Compound  Symmetry  Functional  ħω_p (Drude) [eV]
Sr$_2$Au$_3$Bi  No. 11  r2SCAN, from the optical spectrum  3.06